Compound  Symmetry  Functional  DOS within ~0.2 eV of E<sub>F</sub> [states/eV per atom]  Mean carrier speed at the Fermi energy [10⁵ m/s]
Ti2TaSb  P4/mmm  DFT-HSE06  0.531  4.976